Calculated properties

Co2Ge in Pnma, (210) surface | RPBE | WF 4.53 eV